TiRh3 (Pm-3m), Mg substituting for Rh, 1 in 24 by HSE06 -> substitution energy 0.67 eV
CuRu₂Nb (P4/mmm), gold dopant on a ruthenium site, substituted fraction x = 1/16 by PET-OMat-S (machine-learned potential) -> substitution energy -0.13 eV